DFT results

wurtzite aluminum nitride, substitutional Au on the Al site (AuAl), charge +2, spin 1, about C3v symmetry, nucleus: Al with 4 N at 1.87 to 1.96 Å, 3.11 Å from the atom with the most spin, mean of 3 alike | DD-PBE0 on HSE06 geometries (remark: the isotropic part lacks core polarization) | isotropic ²⁷Al hyperfine coupling a 2.13 MHz | axial ²⁷Al hyperfine coupling b (A∥ = a + 2b) 0.35 MHz
α-Al2O3 [R-3c], C on O's site next to Cl on O's site, charge 0, spin 1/2, about C1 symmetry, nucleus: Al with 5 O at 1.84 to 2.22 Å and 1 C at 1.97 Å, 1.97 Å from the atom with the most spin | r²SCAN on HSE06 geometries (remark: the isotropic part lacks core polarization) | isotropic ²⁷Al hyperfine coupling a 24.0 MHz | axial ²⁷Al hyperfine coupling b (A∥ = a + 2b) 4.19 MHz